Calculated properties

Mo (110) contact on LiRhO2 (0001) | r²SCAN+rVV10 with HSE06 band edges (remark: this method failed a lab check: a barrier's change between two metals on one substrate) | electron barrier 1.62 eV | hole barrier 1.76 eV
MgAl2O4 (110) covered by PbTe (110) | r²SCAN+rVV10 with HSE06 band edges | valence offset (film less substrate) 3.28 eV